First-principles data

SrZnO2 (Pnma), (010) surface, 5.0 Å film / HSE06 / surface energy γ 1.5 J/m²
La₆ZnIn (#139), (100) slab, film thickness 7.9 Å / PBEsol / surface energy γ 0.8 J/m²
BaIrNiAs₂ (#119), (100) slab, film thickness 10.0 Å / r2SCAN+rVV10 / surface energy γ 1.0 J/m²
Ag₇Cu₃ (#123), (110) slab, film thickness 8.1 Å / r2SCAN+SOC (remark: doubtful: it includes the strain energy of another functional's geometry) / surface energy γ 1.1 J/m²